DFT results

[r2SCAN+rVV10] inverse perovskite Ba3GeO (Pnma): weighted surface energy γ̄ (Wulff shape) = 0.61 J m⁻², proportion of the equilibrium particle surface occupied by the dominant facet type = 62 %, Wulff shape flatness = 1.02, elongation of the equilibrium crystal shape = 1.04, sphericity Ψ of the equilibrium particle shape = 0.92, formation energy of a 5-nanometer particle = -1.412 eV atom⁻¹
[DFT-r2SCAN] KCa2W2ReO12 (C2/c): weighted surface energy γ̄ (Wulff shape) = 0.34 J m⁻², proportion of the equilibrium particle surface occupied by the dominant facet type = 55 %, Wulff shape flatness = 2.62, elongation of the equilibrium crystal shape = 1.03, sphericity Ψ of the equilibrium particle shape = 0.78, formation energy of a 5-nanometer particle = -2.539 eV atom⁻¹
[DFT-PBEsol] Pd6Se (P4/mmm): weighted surface energy γ̄ (Wulff shape) = 1.18 J m⁻², proportion of the equilibrium particle surface occupied by the dominant facet type = 31 %, Wulff shape flatness = 1.65, elongation of the equilibrium crystal shape = 1, sphericity Ψ of the equilibrium particle shape = 0.91, formation energy of a 5-nanometer particle = 0.048 eV atom⁻¹
[r2SCAN+U] Sr5Ti2O9 (I4/mmm): weighted surface energy γ̄ (Wulff shape) = 0.85 J m⁻², proportion of the equilibrium particle surface occupied by the dominant facet type = 43 %, Wulff shape flatness = 1.15, elongation of the equilibrium crystal shape = 1, sphericity Ψ of the equilibrium particle shape = 0.85, formation energy of a 5-nanometer particle = -3.195 eV atom⁻¹
[DFT-r2SCAN] Ba3Y2O6 (R-3c): weighted surface energy γ̄ (Wulff shape) = 0.84 J m⁻², proportion of the equilibrium particle surface occupied by the dominant facet type = 52 %, Wulff shape flatness = 1, elongation of the equilibrium crystal shape = 1.36, sphericity Ψ of the equilibrium particle shape = 0.92, formation energy of a 5-nanometer particle = -3.139 eV atom⁻¹
[r2SCAN+rVV10] Cs4RbTh10Ga24 (Pmm2): weighted surface energy γ̄ (Wulff shape) = 0.26 J m⁻², proportion of the equilibrium particle surface occupied by the dominant facet type = 83 %, Wulff shape flatness = 8.21, sphericity Ψ of the equilibrium particle shape = 0.47
[DFT-r2SCAN] lead(II) tungstate (P213): weighted surface energy γ̄ (Wulff shape) = 0.32 J m⁻², Wulff shape flatness = 1, elongation of the equilibrium crystal shape = 1, sphericity Ψ of the equilibrium particle shape = 0.95, formation energy of a 5-nanometer particle = -2.009 eV atom⁻¹
[r2SCAN+rVV10] tantalum(V) oxide (C2/m): weighted surface energy γ̄ (Wulff shape) = 1.03 J m⁻², proportion of the equilibrium particle surface occupied by the dominant facet type = 27 %, Wulff shape flatness = 1.04, elongation of the equilibrium crystal shape = 1.41, sphericity Ψ of the equilibrium particle shape = 0.90, formation energy of a 5-nanometer particle = -2.980 eV atom⁻¹
[DFT-r2SCAN] Cd3Al7B12 (P-6m2): weighted surface energy γ̄ (Wulff shape) = 0.60 J m⁻², proportion of the equilibrium particle surface occupied by the dominant facet type = 62 %, Wulff shape flatness = 4.64
[DFT-r2SCAN] RbZnGaSb2O8 (P42/m), face: (1 2 2): weighted surface energy γ̄ (Wulff shape) = 0.64 J m⁻², proportion of the equilibrium particle surface occupied by the dominant facet type = 75 %, Wulff shape flatness = 1, elongation of the equilibrium crystal shape = 2.24, sphericity Ψ of the equilibrium particle shape = 0.81, formation energy of a 5-nanometer particle = -1.681 eV atom⁻¹
[r2SCAN+rVV10] Ca3EuSe2S2 (I4/mmm), face: (0 0 1): weighted surface energy γ̄ (Wulff shape) = 0.59 J m⁻², Wulff shape flatness = 1.01, elongation of the equilibrium crystal shape = 1, sphericity Ψ of the equilibrium particle shape = 0.81, formation energy of a 5-nanometer particle = -2.250 eV atom⁻¹, {001} Wulff area fraction = 34 %
[r2SCAN+U] FeOF (Pnma): weighted surface energy γ̄ (Wulff shape) = 0.82 J m⁻², proportion of the equilibrium particle surface occupied by the dominant facet type = 44 %, elongation of the equilibrium crystal shape = 1.06